Calculated properties

Formula  Space group  System  Functional  Remark  Result
reaction Ir(EtCp)(CO)2* + O* → Ir(EtCp)(CO)* + CO2* on Ir(111)  -  -  optB88-vdW//rev-vdW-DF2  the same calculation in rev-vdW-DF2 missed its lab check; only an estimate, as no saddle converged  transition-state energy relative to the separately adsorbed reactants 0.58 eV
amorphous Al$_{2}$O$_{3}$ film on amorphous InGa$_{3}$Zn$_{2}$O$_{8}$  -  O atom (bonded to 3 Al at 1.78 to 1.95 Å and 1 Zn at 2.01 Å; 1.1 Å into the amorphous Al2O3 from the interface) in a stack  PBEsol ΔSCF on HSE06 geometries  atoms' shifts narrowly missed their lab check; one small model of the interface; includes this model's interface dipole  E$_{B}$ − ⟨E$_{B}$⟩ for O 1s (average taken inside the amorphous InGa$_{3}$Zn$_{2}$O$_{8}$) 0.62 eV; initial-state O 1s core-level shift with respect to the average line position inside the a-InGa$_{3}$Zn$_{2}$O$_{8}$ -0.31 eV; ΔBE(O 1s) from final-state screening (vs. a-InGa$_{3}$Zn$_{2}$O$_{8}$ interior average) 0.93 eV
Pt2Si3  P63/mmc  -  optB88-vdW//rev-vdW-DF2  not checked against measurements; has imaginary modes  Gibbs energy of formation, harmonic approximation, 200 °C -0.449 eV/atom; Gibbs energy of formation, harmonic approximation, 300 °C -0.453 eV/atom; Gibbs energy of formation, harmonic approximation, 400 °C -0.457 eV/atom
Al3Ta  I4/mmm  (110) surface, outer planes as cut: AlTa/Al2/AlTa/Al2 at depths of 0.0/1.4/2.7/4.1 Å, axes: 3.8 × 3.8 × 8.6 Å  rev-vdW-DF2  not checked against measurements  surface formation energy (at mid-range chemical potentials) 2.77 J/m^2; surface formation energy (Al-poor limit) 2.65 J/m^2; surface formation energy (Al-rich limit) 2.90 J/m^2
single Rh adatom on Rh(111) with the in-plane lattice expanded by 1.5% in both directions  -  -  r²SCAN+rVV10  this method missed its lab check on metal adatoms; functionals disagree on its spin; the slab's magnetism may be an artefact  E$_{b}$ of the adatom relative to the free atom (negative = bound) -4.241 eV
am-Ga$_{2}$O$_{3}$  -  O atom (bonded to 3 Ga; 3.41 Å from the defect) at an O vacancy holding two H (charge +2; as one H on metal and a hydroxyl; the missing O was bonded to 3 Ga; nearest metals Ga at 1.8 Å, Ga at 1.8 Å, Ga at 2.6 Å, Ga at 3.1 Å and Ga at 3.5 Å)  DFT (r2SCAN)  not checked against measurements; a learned potential made the glass; without the cell's charged background, about 0.2 eV higher per unit of positive charge; with the core hole its sign may differ  initial-state O 1s core-level binding energy shift relative to the O average in the defect-free film -0.20 eV; defect-induced initial-state shift in the O 1s binding energy of the same atom 0.38 eV
H interstitial near the amorphous HfO$_{2}$/monolayer WS$_{2}$ interface  -  0.4 Å into the monolayer WS2 from interface 2, bonded to 1 O at charge +1, bonded to 1 Hf at charge -1  HSE06+D3(BJ)  one site in one model  net spin moment, q = +1 0.00 μ_B; distance from the H atom to its nearest bonded neighbor, O, in the +1 charge state 0.961 Å; atomic charge of H in the intrinsic atomic orbital basis, charge state +1 0.36 e
dried amorphous SiO2, with strained, exposed Si and 1.4 free OH per nm²  -  reaction [C6H6N]* + Ru(tmm)(CO)3 → [C6H6N]Ru(tmm)(CO)2* + CO (Ru(tmm)(CO)3 = tricarbonyl(trimethylenemethane)ruthenium) at a full inhibitor layer of aniline (bound by aniline → C6H6N* + H*; 1.4 per nm²), 1.45 nm² cell, gas at 10 Pa  transition-state theory on optB88-vdW//r²SCAN+rVV10  not checked against measurements; an unconfirmed saddle; one patch of a glass that a learned potential made; the slab has a lower form; with estimated vibrations  log₁₀ of the net reaction rate per surface site (s⁻¹) at 150 °C, side reactions ignored -12.8; log₁₀ of the net reaction rate per surface site (s⁻¹) at 250 °C, side reactions ignored -10.6; log₁₀ of the net reaction rate per surface site (s⁻¹) at 350 °C, side reactions ignored -9.1
one Cu atom on free-standing monolayer 1T-ZrS2 with one S vacancy in the upper face  -  where it lands from below  r²SCAN+rVV10  this method missed its lab check  out-of-plane position relative to the sheet centre plane -1.63 Å
(2×2)-O/Ru(0001) (0.25 ML, hcp hollow)  -  Ru atom (in C7H9Ru; bonded to 5 C, and to O and 4 Ru of the surface) of the adsorbed product of the step Ru(EtCp)2 → Ru(EtCp)* + EtCp*, surface coverage 0.99 nm⁻²  r²SCAN ΔSCF on r²SCAN+rVV10 geometries  not checked against measurements; the product may have lower forms; less sure for a transition metal in a compound  core-level Ru 3d5/2 binding-energy shift (relative to Ru bonded to 10 C in gaseous Ru(EtCp)2, after adding the adsorbate-free surface's work function) -0.30 eV; initial-state part of the Ru 3d5/2 shift (relative to Ru bonded to 10 C in gaseous Ru(EtCp)2, after adding the adsorbate-free surface's work function) 2.54 eV; final-state (screening) part of the Ru 3d5/2 shift (relative to Ru bonded to 10 C in gaseous Ru(EtCp)2, after adding the adsorbate-free surface's work function) -2.84 eV
Ti$_{3}$AlC–monoclinic HfO$_{2}$–Ti$_{3}$AlC junction with all three layers (001)-oriented  -  Ti atom (bonded to 2 C at 2.02 Å, 1 O at 2.05 Å and 2 Al at 2.83 to 2.91 Å; bonded to the added O; 2.2 Å into the electrode from the electrode's outer plane) at interstitial O (4.1 Å into the electrode from the electrode's outer plane) in a stack  LAK ΔSCF on r²SCAN geometries  atoms' shifts narrowly missed their lab check; one small model of the interface; the stack's own moments are left out  Ti 2p BE shift vs. the same atom without the defect 0.29 eV
GeS$_{2}$ in non-crystalline form  -  reaction S-S + HF → S-F + H-S of one molecule with one S-S bond, at one 2.06 Å bond picked for a low transition state, with the attacked S bonded to 2 S, and the leaving S to 1 S and 1 Ge at an angle of 96° to the bond  r²SCAN+rVV10  this method missed its lab check on reaction energies; a learned potential made the glass  G(products) − G(reactants) at 25 °C with each gas at 1 bar 1.62 eV; G(products) − G(reactants) at 400 °C with each gas at 1 bar 2.14 eV; G(products) − G(reactants) at 900 °C with each gas at 1 bar 2.79 eV
elementary step Co(NO)* → Co* + NO* on the Al/Co-terminated CoAl(110) slab  -  -  optB88-vdW//rev-vdW-DF2  the same calculation in rev-vdW-DF2 missed its lab check; the saddle has no imaginary mode on a rigid slab; an earlier saddle may be higher  activation barrier relative to the adsorbed reactant 0.30 eV
the reaction Ti(CH3CH(CH3)O)4(g) + 3 AlH3(N(CH3)3)(g) → Al3Ti(s) + 3 N(CH3)3(g) + 4 CH3C(CH3)O(g) + 13/2 H2(g)  -  -  r²SCAN+rVV10//rev-vdW-DF2  this method missed its lab check, putting depositions too far uphill  reaction energy (electronic) 6.18 eV; Gibbs free energy change at 200 °C for gaseous reactants and products each at 1 bar -0.91 eV; Gibbs free energy change at 300 °C for gaseous reactants and products each at 1 bar -2.20 eV; Gibbs free energy change at 400 °C for gaseous reactants and products each at 1 bar -3.50 eV
vacancy-compensated Mg-doped Pca2₁ Hf$_{0.5}$Zr$_{0.5}$O$_{2}$, Mg on 3.12% of cation sites and vacancies on 1.56% of O sites  -  in-plane cell vectors of the polar phase's (111) plane scaled by -1% biaxial strain, own orientation of lowest energy, one special quasi-random Zr$_{16}$Hf$_{15}$MgO$_{63}$ cell  DFT (PBEsol)  not checked against measurements  energy referenced to the polar Pca21 film 0.0 meV per formula unit
tetragonal (P42/nmc) ZrO$_{2}$:Sb with Sb at a cation-site fraction of 6.25% and compensating V_O at an O-site fraction of 1.56%  -  fully relaxed, single Zr$_{30}$Sb$_{2}$O$_{63}$ SQS  r²SCAN+rVV10  this method missed its lab check; the tetragonal cell is distorted, and is tetragonal only on average  average low-frequency dielectric constant at constant strain 38.8; lowest principal static dielectric constant at constant strain 23.1; intermediate principal low-frequency dielectric constant at constant strain, ionic plus electronic 44.5; maximum principal value of the clamped static dielectric tensor (constant strain) 48.7
hydrogen interstitial (H_i) in a-In-Ga-Zn-O with In:Ga:Zn = 1:1:4  -  E$_{F}$ at the CBM, referenced to ½H$_{2}$  HSE06 (relaxed in HSE06)  a learned potential made the glass; not checked against measurements  SD of E$_{form}$ over sites (charge state +1) 0.22 eV; standard deviation of E$_{form}$ across sites for q = -1 (only the hydride included at q = -1) 0.31 eV
the gas-phase dissociative ionization e⁻ + Ru(C6H6)(chd) → Ru(chd) + C6H6⁺ + 2 e⁻  -  chd: 1,3-cyclohexadiene  r²SCAN-D4//ωB97X-D3(BJ)  not checked against measurements  E$_{th}$ (thermochemical, 0 K) 12.15 eV
wurtzite aluminium nitride  P6$_{3}$mc, #186  P$_{\mathrm{i}}$ defect, at the global minimum of its migration energy profile  hybrid DFT (HSE06)  not checked against measurements  trace of the relaxation volume tensor for q = -1, E$_{F}$ at the VBM 21.7 Å³; relaxation volume in charge state -1 with the Fermi level at the conduction band minimum 14.7 Å³
clean TiN(100)  -  reaction Ru(EtCp)(dmpd) → Ru(dmpd)* + EtCp* (Ru(EtCp)(dmpd) = (2,4-dimethylpentadienyl)(ethylcyclopentadienyl)ruthenium) at a full inhibitor layer of pyridine (bound by pyridine → C5H4N* + ½ H2; 4.5 per nm²), less one molecule per cell,, lateral cell area 1.78 nm², under 10 Pa of gas  transition-state theory on r²SCAN+rVV10  not checked against measurements; from a constrained structure, not a true saddle; its electronic state is in doubt; the final products' energy is unknown; with estimated vibrations  log₁₀ of the net reaction rate per surface site (s⁻¹) at 150 °C, side reactions ignored -67.6; log₁₀ of the net reaction rate per surface site (s⁻¹) at 250 °C, side reactions ignored -55.0; log₁₀ of the net reaction rate per surface site (s⁻¹) at 350 °C, side reactions ignored -46.3
gas-phase dissociative electron attachment e⁻ + i-C3F7CN → CF3CFCN⁻ + CF3  -  parent molecule: heptafluoroisobutyronitrile  B2GP-PLYP-D3(BJ)//ωB97X-D3(BJ)  not checked against measurements  E$_{th}$ (thermochemical, 0 K) 0.71 eV
tetragonal (P42/nmc) ZrO$_{2}$:Sc with Sc at a cation-site fraction of 6.25% and compensating V_O at an O-site fraction of 1.56%  -  in-plane cell vectors of the polar phase's (001) plane scaled by 0% biaxial strain, own orientation of lowest energy, one special quasi-random Zr$_{30}$Sc$_{2}$O$_{63}$ cell  r²SCAN+rVV10  this method missed its lab check  average low-frequency dielectric constant at constant strain 48.9; static κ normal to the film at fixed strain, in-plane fourfold axis 63.0; lowest principal static dielectric constant at constant strain 19.0; intermediate principal low-frequency dielectric constant at constant strain, ionic plus electronic 59.4; maximum principal value of the clamped static dielectric tensor (constant strain) 68.2
gaseous TiCpH⁻  -  quartet, anion of: (cyclopentadienyl)hydridotitanium  PBE0-D3(BJ)//ωB97X-D3(BJ)  the doublet is spin-contaminated, so the true gap may differ much; a ground state's spin is unsure; more diffuse functions might bind the anion more  doublet-state electronic energy with respect to the quartet state 0.21 eV
bare Cu(111)  -  ordered monolayer of the phosphonic acid C6H7O3P (R-PO(OH)2 → RPO3H* + ½ H2, R = phenyl), 4.55 molecules per nm², 2 per cell  optB88-vdW on rev-vdW-DF2 geometries  this kind of calculation missed its lab check; such changes were mostly too negative; noisy by about 0.05 eV  work function change upon coating -1.14 eV